Simulation summary

crystal & case & theory & remark & O 1s binding energy shift with respect to the corresponding site in the pristine bulk [eV] & O 1s XPS chemical shift vs. the mean of all oxygen sites in the defect-free crystal [eV] & O 1s initial-state CLS vs. the equivalent site in defect-free bulk [eV] & ΔE_B(O 1s) due to final-state effects (vs. the same site in the pristine host) [eV] \\
\hline
hexagonal lanthanum oxide & F substituting for O adjacent to Hf substituting for La, charge +2, on the O site with 6 La at 2.73 Å, atom: O with 1 Hf at 2.20 Å, 4 La at 2.60 to 2.80 Å and 2 O at 2.72 to 2.80 Å, 2.2 Å from the defect & r2SCAN ΔSCF & such values missed their lab check & 0.45 & 0.19 & 0.34 & 0.11 \\